{"compound": "amorphous InGaZnO4 of low density (5.24 g/cm³)", "system": "Ga atom (with a share of the trapped electrons; neighbours O at 1.90, 1.91 and 2.06 Å; nearest metal Zn at 2.42 Å; 3.3 Å from the defect) at interstitial H (charge -1; as a hydroxyl; nearest metals Ga at 2.5 Å, Ga at 2.7 Å, In at 2.7 Å, Ga at 3.3 Å and Zn at 3.3 Å)", "method": "DFT-r2SCAN", "remark": "such values missed their lab check; a learned potential made the glass; metals trap two of the electrons, and in HSE06 such forms are almost never as stable as charge +1; includes a lasting rearrangement of the glass", "C_Q(⁷¹Ga) [MHz]": -35.0, "quadrupolar asymmetry parameter ηQ": 0.52}
{"compound": "amorphous Ga2O3", "system": "Ga atom (bonded to 5 O; 2.96 Å from the defect) at an O vacancy (charge +2; the missing O was bonded to 3 Ga; nearest metals Ga at 2.4 Å, Ga at 2.4 Å, Ga at 3.0 Å, Ga at 3.2 Å and Ga at 3.5 Å)", "method": "LAK on r2SCAN geometries", "remark": "such values missed their lab check; a learned potential made the glass; includes a lasting rearrangement of the glass", "C_Q(⁷¹Ga) [MHz]": 37.9}
{"compound": "a-In–Ga–Zn–O with cation ratio In:Ga:Zn = 2:2:1", "system": "Ga atom (neighbours O at 1.86, 1.87, 1.89 and 1.91 Å; nearest metal Ga at 2.85 Å; 2.8 Å from the defect) at interstitial H (charge +1; as a hydroxyl; nearest metals Ga at 2.4 Å, Zn at 2.5 Å, Ga at 2.5 Å, Ga at 2.8 Å and In at 2.9 Å)", "method": "LAK on r2SCAN geometries", "remark": "such values missed their lab check; a learned potential made the glass; includes a lasting rearrangement of the glass", "C_Q(⁷¹Ga) [MHz]": 25.8, "quadrupolar asymmetry parameter ηQ": 0.60}
{"compound": "amorphous In-Ga-Zn oxide (In:Ga:Zn = 3:1:1)", "system": "Ga atom (bonded to 4 O at 1.83 to 1.90 Å), defect-free, quenched sample 4", "method": "DFT-r2SCAN", "remark": "such values missed their lab check; a learned potential made the glass; the sign means little, as η is near 1", "C_Q(⁷¹Ga) [MHz]": -13.0, "quadrupolar asymmetry parameter ηQ": 0.90}
{"compound": "a-In–Ga–Zn–O with cation ratio In:Ga:Zn = 1:2:1", "system": "Ga atom (bonded to 4 O at 1.83 to 1.89 Å) (the lower in coupling of 2 such), quenched, defect-free, sample ID 2", "method": "DFT-r2SCAN", "remark": "such values missed their lab check; a learned potential made the glass", "C_Q(⁷¹Ga) [MHz]": -18.0, "quadrupolar asymmetry parameter ηQ": 0.65}
{"compound": "amorphous In-Ga-O with In:Ga = 1:1", "system": "Ga atom (bonded to 5 O at 1.85 to 2.34 Å), quenched, defect-free, sample ID 2", "method": "HSE06 on r2SCAN geometries", "remark": "such values missed their lab check; a learned potential made the glass", "C_Q(⁷¹Ga) [MHz]": 13.9}
{"compound": "amorphous Ga-Zn-O with Ga:Zn = 1:1", "system": "Ga atom (bonded to 4 O; 3.73 Å from the defect) at interstitial H (charge -1; as H on metal; nearest metals Zn at 1.6 Å, Ga at 2.2 Å, Ga at 2.4 Å, Ga at 2.9 Å and Ga at 3.0 Å)", "method": "HSE06 on r2SCAN geometries", "remark": "such values missed their lab check; a learned potential made the glass; usually not the lowest form at this charge; the sign means little, as η is near 1", "C_Q(⁷¹Ga) [MHz]": 14.6}
{"compound": "a-In–Ga–Zn–O with cation ratio In:Ga:Zn = 4:2:3", "system": "Ga atom (bonded to 5 O at 1.83 to 2.17 Å), quenched, defect-free, sample ID 2", "method": "LAK on r2SCAN geometries", "remark": "such values missed their lab check; a learned potential made the glass", "C_Q(⁷¹Ga) [MHz]": 14.6}
{"compound": "a-In–Ga–Zn–O with cation ratio In:Ga:Zn = 1:3:2", "system": "Ga atom (bonded to 4 O; 2.69 Å from the defect) at interstitial H (charge -1; as H on metal; nearest metals Zn at 1.8 Å, In at 1.9 Å, Ga at 2.7 Å, In at 3.2 Å and Ga at 3.2 Å)", "method": "HSE06 on r2SCAN geometries", "remark": "such values missed their lab check; a learned potential made the glass; usually not the lowest form at this charge; the sign means little, as η is near 1", "C_Q(⁷¹Ga) [MHz]": -14.3}
{"compound": "amorphous In-Ga-O with In:Ga = 1:5", "system": "Ga atom (bonded to 4 O; 2.35 Å from the defect) at an O vacancy holding one H (charge +1; as H on metal; the missing O was bonded to 3 Ga; nearest metals Ga at 2.0 Å, Ga at 2.2 Å, Ga at 2.7 Å, Ga at 3.0 Å and Ga at 3.3 Å)", "method": "LAK on r2SCAN geometries", "remark": "such values missed their lab check; a learned potential made the glass; includes a lasting rearrangement of the glass", "C_Q(⁷¹Ga) [MHz]": 20.4}